Calculated properties

low-density a-InGaZnO4 model with ρ = 5.24 g·cm⁻³, Zn atom (neighbours O at 1.85, 1.92, 2.02 and 2.19 Å; nearest metal Zn at 2.76 Å; 2.3 Å from the defect) at an O vacancy (charge +2; the missing O was bonded to 2 In and 2 Zn; nearest metals In at 2.0 Å, Zn at 2.2 Å, Zn at 2.3 Å, Ga at 3.4 Å and Ga at 3.8 Å)
functional: LAK ΔSCF on r2SCAN geometries
remark: not checked against measurements; a learned potential made the glass; includes a lasting rearrangement of the glass; without the cell's charged background, about 0.2 eV higher per unit of positive charge
Zn 2p core-level shift (CLS) from the mean Zn binding energy in the pristine film: 0.80 eV